| Formula | Case | Functional | Remark | Result |
|---|---|---|---|---|
| clean InP(110) | recoil ejection of In from the surface, cell 1.47 nm², 0 K, In lying 0.64 Å below the highest atom (3 In-P bonds to the surface) recoiling with 6.631 eV at 25° from the outward normal, azimuth random and open, single trajectory | r2SCAN molecular dynamics | - | atomic-sphere magnetic moment of the In at t = 18.98 fs 0.00 μ_B; atomic-sphere magnetic moment of the In at t = 37.04 fs 0.00 μ_B; atomic-sphere magnetic moment of the In at t = 57.46 fs 0.13 μ_B; atomic-sphere magnetic moment of the In at t = 79.76 fs 0.05 μ_B; atomic-sphere magnetic moment of the In at t = 103.83 fs 0.02 μ_B; atomic-sphere magnetic moment of the In at t = 133.05 fs 0.01 μ_B |
| adsorbate-free Co(0001) | surface Co atom (bonded to H and 9 Co; level with the adsorbate-free surface's top heavy atom; one of 3 alike) beside the adsorbed product of the step SiHMe3 → SiMe3* + H*, adsorbate coverage of 1.19 per nm² | r2SCAN on r2SCAN+rVV10 geometries | the product may have lower forms | net Bader charge of the cobalt atom in the ground state 0.06 e; net Bader charge of the core-ionized cobalt atom, core-hole charge included -0.05 e; local spin magnetic moment on Co in the ground state 1.78 μ_B; local spin moment ms(Co) with the core hole present 0.47 μ_B |
| clean (1̄11) face of HfO₂ in the monoclinic phase | F atom (in F3S; bonded to S, and to Hf of the surface; F-S 1.82 Å, F-surface Hf 2.25 Å) of reacted SF4 (split into F3S (on Hf and O) and F (on Hf)), adsorbate coverage of 0.76 per nm² | r2SCAN ΔSCF on r2SCAN+rVV10 geometries | its lab check passed, but had no case like this; other products may be lower | F 1s binding energy (referenced to the vacuum level of the adsorbate-free surface, calibrated to one measured line) 691.14 eV |
| amorphous mixed oxide of indium, gallium and zinc in the atomic proportions 3:2:1 | O atom (bonded to 1 In, 1 Ga and 1 Zn at 1.84 to 2.05 Å), quenched, defect-free, sample ID 6 | LAK on r2SCAN geometries | such values missed their lab check; a learned potential made the glass | ¹⁷O quadrupolar coupling constant C_Q 4.94 MHz |
| Al(CH₃)ClI* dissociating to AlClI* + CH₃* on Al/Cu-terminated θ-CuAl₂ (101) | - | optB88-vdW//rev-vdW-DF2 | the same calculation in rev-vdW-DF2 missed its lab check | activation barrier relative to the adsorbed reactant 0.55 eV; saddle-point energy with respect to the gaseous reactant -1.05 eV |
| non-crystalline In-Ga oxide of metal composition In:Ga = 1:1 | O atom (bonded to 2 In and 1 Ga; 3.45 Å from the defect) at an O vacancy (charge +2; the missing O was bonded to 1 In and 2 Ga; nearest metals Ga at 2.2 Å, Ga at 2.3 Å, In at 2.5 Å, Ga at 2.8 Å and Ga at 3.6 Å) | LAK on r2SCAN geometries | such values missed their lab check; a learned potential made the glass | ¹⁷O quadrupolar coupling constant C_Q 4.24 MHz |
| fluorine segregated at the Ru(0001)∥TiN(001) coincidence interface | one solute per 1.01 nm² of interface, lattice-matched at 16:11 surface cells with a 4.3° twist, mismatch strain of 3.1% and -0.2% taken up by TiN | DFT (PBEsol) | the same calculation in r2SCAN missed its lab check; an idealized interface, with no sites tried inside the TiN | Rice-Wang change in work of separation per solute atom, solute on the TiN fracture surface (negative if embrittling) -2.76 eV |
| tetragonal (P42/nmc) HfO₂ co-doped with Y on 12.5% and Ti on 6.25% of the cation sites, with compensating vacancies on 3.12% of the O sites | relaxed lattice parameters and positions (zero stress), one Hf₂₆Y₄Ti₂O₆₂ SQS, no configurational averaging | HSE06 on r2SCAN+rVV10 geometries | not checked against measurements; the polar phase is strongly distorted; the tetragonal cell is distorted, and is tetragonal only on average | HOMO offset relative to the polar orthorhombic Pca2_1 phase, with levels aligned at the anions -0.10 eV; ΔEC relative to the polar Pca21 phase (aligned at the anions) 0.25 eV |
| antiparallel bilayer of H-WTe2 on PtS2 in AbC AcA stacking | registry given bottom first, anions in caps, strained to a shared lattice constant a | rev-vdW-DF2 | not checked against measurements; sensitive to the choice of valence shells | vertical separation between the closest atomic planes of neighboring layers 3.007 angstrom |
| LaF₃(0001) | ligand transfer F* + Ga(NMe2)3 → NMe2* + GaF(NMe2)2, which hands NMe2 to a top La atom (originally bonded to 9 F), 1.33 nm^2 surface supercell | r2SCAN+rVV10 | this method missed its lab check on barriers; a higher saddle may lie on the way; a lower path may exist | intrinsic activation energy (relative to the adsorbed reactant) 1.65 eV; relative energy of the transition state, with the separated reactants as zero -0.21 eV; energy barrier of the back reaction from the adsorbed products 0.15 eV; overall barrier height with desorption, max(Ej − Ei) for state j after state i 3.01 eV |
| near-interface Ga vacancy in a pseudomorphic Al₀.₂₅Ga₀.₇₅N/GaN(0001) heterostructure | Al₀.₂₅Ga₀.₇₅N side of interface 2, which is the N-polar (0001̄) face of GaN, 6.1 Å in, 4 N nearest neighbours | TASK | one site in one model; one charge is only metastable; a broken-symmetry spin state; the same calculation in HSE06 missed its lab check | energy of the +1/0 transition level relative to the valence-band edge of GaN -0.08 eV |
| the aqueous cleavage of the Si-Si bond of Si(SiH3)2F-SiH3 (a cluster model of silicon) by HF with H3O⁺ | 3 further explicit waters, etchant at 1 mol/L, its parts already together, associative path | ωB97M-V/C-PCM//B3LYP-D4 | this method missed its lab check; the change with temperature is unreliable | log₁₀(k_TST/s⁻¹) per bond (80 °C, [preassociated etchant] = 1 M) -11.3 |
| reaction Ru(acac)2(CO)2(g) → Ru(s) + 3 C2H4(g) + 6 CO(g) + H2(g) | acac: acetylacetonate | RPBE//rev-vdW-DF2 | this method missed its lab check, putting depositions too far uphill | ΔE_rxn (electronic) 7.13 eV; reaction free energy at 200 °C with each gas at 1 bar -0.35 eV; reaction free energy at 300 °C with each gas at 1 bar -1.73 eV; reaction free energy at 400 °C with each gas at 1 bar -3.09 eV |
| homogeneous gas-phase protolytic reaction between Nb(OH)₃Cl₂ and H₂O producing Nb(OH)₄Cl and HCl | - | ωB97M-V//ωB97X-D3(BJ) | this method missed its lab check on activation energies; DFT didn't confirm the whole path | enthalpy of the singlet transition state for step 1 of 2 relative to the separated reactants at 298 K -7.1 kJ/mol |
| gaseous Si(SH)4 | name: tetrakis(sulfanyl)silane | G0W0@ωB97X-D3(BJ)//ωB97X-D3(BJ) | not checked against measurements | binding energy of the occupied level numbered 9 from the HOMO, degenerate sets counted once 22.6 eV; binding energy of the occupied level numbered 10 from the HOMO, degenerate sets counted once 24.1 eV |
| transition state for conversion of ZrCl₃F and HF into ZrCl₂F₂ and HCl by homogeneous vapor-phase protonolysis | on the S = 0 spin surface | ωB97X-D3(BJ) | - | d(H–Cl) of the forming bond 1.51 angstrom; H–Cl Mayer bond order (forming bond) 0.54 |